interstitial C at the Σ3 (112)[1-10] symmetric tilt grain boundary in CsCl-type NiAl, 1.24 solute atoms per nm² by r2SCAN => shortest carbon-nickel distance 1.85 angstrom, shortest carbon-aluminum distance 1.94 angstrom, Bader partial charge on the C solute -1.91 e, expansion normal to the boundary relative to the clean boundary 0.07 angstrom